With r2SCAN+rVV10, we obtain for KPbSbBr$_{6}$ (P$\bar{3}$1c) an ab-plane hole mass of 29 m_0 and a m$_{h}$* along c of 13 m_0.
With r2SCAN, we obtain for Fr$_{3}$Pb$_{2}$F$_{7}$ (I4/mmm) an ab-plane hole mass of 0.42 m_0.